Simulation summary

crystal  space group  theory  interband part of Im ε(ω) at a photon energy of 0.5 eV  interband part of Im ε(ω) at a photon energy of 0.75 eV  interband part of Im ε(ω) at a photon energy of 1 eV  interband part of Im ε(ω) at a photon energy of 1.25 eV  interband part of Im ε(ω) at a photon energy of 1.5 eV  interband part of Im ε(ω) at a photon energy of 2 eV
MgPt2Zn  P4/mmm  r2SCAN  7.9  11  15  17  19  15